{"compound": "pre-reaction complex of the gas-phase protolysis W(CH₃O)₂Cl₃ + CH₃OH → W(CH₃O)₃Cl₂ + HCl", "system": "spin multiplicity 2", "method": "ωB97X-D3(BJ)", "W-Cl internuclear distance for the bond broken in going from reactants to products [angstrom]": 2.42, "Mayer bond index of the W-Cl bond that the reaction cleaves": 0.81, "H-O internuclear distance for the bond broken in going from reactants to products [angstrom]": 0.97, "Mayer bond index of the H-O bond that the reaction cleaves": 0.91, "distance between the W and O atoms that become bonded in the reaction [angstrom]": 2.19, "bond order (Mayer) of the W–O bond formed on going from reactants to products": 0.40}
{"compound": "homogeneous gas reaction in which WHCl₄ and AlH₃ swap ligands to yield WH₂Cl₃ and AlH₂Cl", "method": "ωB97X-D3(BJ)", "length of the reacting W–Cl bond in the first reactant [angstrom]": 2.25, "Mayer bond order of the first reactant's reacting tungsten–chlorine bond": 1.18, "Hirshfeld charge of W in the first reactant [e]": 0.49, "length of the reacting Al–H bond in the second reactant [angstrom]": 1.59, "Al-H Mayer BO (reacting bond, reactant 2)": 0.95, "Hirshfeld charge on Al in the second reactant [e]": 0.49}